{"compound": "In-Ga-O in the amorphous phase (In:Ga at. ratio 1:2)", "system": "O atom (bonded to 1 In and 2 Ga; 3.34 Å from the defect) at an O vacancy holding one H (charge +1; as H on metal; the missing O was bonded to 1 In and 3 Ga; nearest metals Ga at 1.9 Å, Ga at 1.9 Å, Ga at 2.4 Å, In at 2.7 Å and Ga at 3.2 Å)", "method": "HSE06 on r2SCAN geometries", "remark": "such values missed their lab check; a learned potential made the glass", "¹⁷O quadrupole coupling C_Q (eQV_zz/h) [MHz]": 5.25}
{"compound": "amorphous In-Ga-Zn oxide (In:Ga:Zn = 2:1:3)", "system": "O atom (neighbours Ga at 1.87 Å (which has 4 O), Zn at 1.96 Å (4 O), In at 2.12 Å (5 O), Zn at 2.20 Å (5 O); 2.83 Å from the defect) at an O vacancy holding one H (charge +1; as H on metal; the missing O was bonded to 2 In and 1 Ga; nearest metals In at 2.1 Å, In at 2.3 Å, Ga at 2.7 Å, Zn at 3.0 Å and Ga at 3.2 Å)", "method": "HSE06 on r2SCAN geometries", "remark": "such values missed their lab check; a learned potential made the glass; includes a lasting rearrangement of the glass", "¹⁷O quadrupole coupling C_Q (eQV_zz/h) [MHz]": -4.23, "η (EFG)": 0.78}
{"compound": "In-Ga-O in the amorphous phase (In:Ga at. ratio 1:5)", "system": "O atom (bonded to 1 In and 2 Ga; 3.23 Å from the defect) at interstitial H (charge -1; as a hydroxyl; nearest metals Ga at 2.6 Å, Ga at 2.6 Å, Ga at 2.8 Å, Ga at 2.8 Å and In at 3.0 Å)", "method": "LAK on r2SCAN geometries", "remark": "such values missed their lab check; a learned potential made the glass; the structure isn't a minimum in HSE06; metals trap two of the electrons, and in HSE06 such forms are almost never as stable as charge +1; includes a lasting rearrangement of the glass", "¹⁷O quadrupole coupling C_Q (eQV_zz/h) [MHz]": 1.85}
{"compound": "Ga-Zn-O in the amorphous phase (Ga:Zn at. ratio 2:1)", "system": "O atom (bonded to 1 Ga and 2 Zn; 2.95 Å from the defect) at interstitial H (charge -1; as H on metal; nearest metals Ga at 1.5 Å, Ga at 3.3 Å, Zn at 3.3 Å, Ga at 3.3 Å and Ga at 3.4 Å)", "method": "r²SCAN", "remark": "such values missed their lab check; a learned potential made the glass; usually not the lowest form at this charge; includes a lasting rearrangement of the glass", "¹⁷O quadrupole coupling C_Q (eQV_zz/h) [MHz]": 4.39, "η (EFG)": 0.71}
{"compound": "In-Ga-O in the amorphous phase (In:Ga at. ratio 2:1)", "system": "O atom (bonded to 4 In at 2.13 to 2.32 Å) (the lower in coupling of 2 such), defect-free, melt-quenched sample 3", "method": "LAK on r2SCAN geometries", "remark": "such values missed their lab check; a learned potential made the glass", "¹⁷O quadrupole coupling C_Q (eQV_zz/h) [MHz]": 2.01}
{"compound": "In-Zn-O in the amorphous phase (In:Zn at. ratio 2:1)", "system": "O atom (bonded to 4 In; 2.73 Å from the defect) at an O vacancy holding one H (charge -1; as H on metal; the missing O was bonded to 3 In and 1 Zn; nearest metals In at 1.8 Å, In at 2.3 Å, Zn at 2.7 Å, In at 3.7 Å and In at 3.8 Å)", "method": "HSE06 on r2SCAN geometries", "remark": "such values missed their lab check; a learned potential made the glass; it may ionize in a larger cell; metals trap two of the electrons, and in HSE06 such forms are almost never as stable as charge +1", "¹⁷O quadrupole coupling C_Q (eQV_zz/h) [MHz]": 2.41}
{"compound": "amorphous Ga-Zn oxide (Ga:Zn = 5:1)", "system": "O atom (neighbours Ga at 1.89 Å (which has 5 O), Ga at 2.00 Å (5 O), Zn at 2.06 Å (5 O), Ga at 2.07 Å (5 O); 3.49 Å from the defect) at interstitial H (charge -1; as H on metal; nearest metals Ga at 1.6 Å, Ga at 2.7 Å, Ga at 3.2 Å, Ga at 3.2 Å and Zn at 3.4 Å)", "method": "HSE06 on r2SCAN geometries", "remark": "such values missed their lab check; a learned potential made the glass; usually not the lowest form at this charge; includes a lasting rearrangement of the glass", "¹⁷O quadrupole coupling C_Q (eQV_zz/h) [MHz]": 3.16, "η (EFG)": 0.25}
{"compound": "amorphous In-Ga-Zn oxide (In:Ga:Zn = 1:2:1)", "system": "O atom (bonded to 1 In and 2 Ga; 2.84 Å from the defect) at an O vacancy holding one H (charge +1; as H on metal; the missing O was bonded to 2 Ga and 1 Zn; nearest metals Ga at 1.7 Å, Zn at 2.2 Å, Ga at 2.9 Å, Ga at 3.0 Å and Zn at 3.3 Å)", "method": "LAK on r2SCAN geometries", "remark": "such values missed their lab check; a learned potential made the glass; includes a lasting rearrangement of the glass", "¹⁷O quadrupole coupling C_Q (eQV_zz/h) [MHz]": 5.61}
{"compound": "amorphous InGaZnO_x (In/Ga/Zn molar ratio 3/2/1)", "system": "O atom (bonded to 1 In and 2 Ga; 2.65 Å from the defect) at an O vacancy holding one H (charge -1; as H on metal; the missing O was bonded to 1 In and 2 Ga; nearest metals Ga at 1.8 Å, In at 2.4 Å, Ga at 2.8 Å, In at 3.4 Å and Ga at 3.5 Å)", "method": "r²SCAN", "remark": "such values missed their lab check; a learned potential made the glass; it may ionize in a larger cell; metals trap two of the electrons, and in HSE06 such forms are almost never as stable as charge +1", "¹⁷O quadrupole coupling C_Q (eQV_zz/h) [MHz]": 5.45, "η (EFG)": 0.14}
{"compound": "In-Ga-O in the amorphous phase (In:Ga at. ratio 3:1)", "system": "O atom (bonded to 3 In and 1 Ga; 3.03 Å from the defect) at an O vacancy (charge +2; the missing O was bonded to 2 In and 1 Ga; nearest metals Ga at 2.1 Å, In at 2.5 Å, In at 2.7 Å, In at 3.1 Å and In at 3.2 Å)", "method": "r²SCAN", "remark": "such values missed their lab check; a learned potential made the glass", "¹⁷O quadrupole coupling C_Q (eQV_zz/h) [MHz]": 2.12, "η (EFG)": 0.63}
{"compound": "a-Ga2O3", "system": "O atom (bonded to 3 Ga; 3.58 Å from the defect) at interstitial H (charge -1; as a hydroxyl; nearest metals Ga at 2.5 Å, Ga at 2.6 Å, Ga at 2.9 Å, Ga at 3.2 Å and Ga at 3.2 Å)", "method": "r²SCAN", "remark": "such values missed their lab check; a learned potential made the glass; it may ionize in a larger cell; metals trap two of the electrons", "¹⁷O quadrupole coupling C_Q (eQV_zz/h) [MHz]": 3.97, "η (EFG)": 0.62}
{"compound": "Ga-Zn-O in the amorphous phase (Ga:Zn at. ratio 1:1)", "system": "O atom (bonded to 1 Ga and 3 Zn at 1.86 to 2.09 Å), defect-free, melt-quenched sample 5", "method": "r2SCAN with semicore states", "remark": "such values missed their lab check; a learned potential made the glass", "¹⁷O quadrupole coupling C_Q (eQV_zz/h) [MHz]": 3.77}